Computed values

- a-InGaZnO4 (cooling rate 270 K/ps), Zn atom (neighbours O at 1.89, 1.90, 1.95 and 2.27 Å; nearest metal Zn at 2.97 Å; 2.9 Å from the defect) at interstitial H (charge +1; as a hydroxyl; nearest metals Ga at 2.4 Å, Zn at 2.5 Å, Zn at 2.6 Å, In at 2.9 Å and Zn at 2.9 Å): r2SCAN ΔSCF (remark: not checked against measurements; a learned potential made the glass; includes a lasting rearrangement of the glass; without the cell's charged background, about 0.2 eV higher per unit of positive charge) Zn 2p core-level binding energy shift relative to the Zn average in the defect-free film 0.20 eV